Calculated properties

Pt₃O₈ (No. 148)
functional: SevenNet-l3i5 (machine-learned potential)
remark: without LO-TO splitting
highest-frequency Γ mode without LO–TO splitting: 645 cm-1

Ta₃V₂ (No. 69)
functional: GGA-PBEsol
lattice constant a: 4.461 Å
lattice parameter b: 4.463 Å
lattice parameter c: 15.89 Å
ρ_calc: 13.53 g/cm³
average nearest-neighbor distance: 2.708 Å
average distance from Ta to its 8 nearest neighbors: 2.757 Å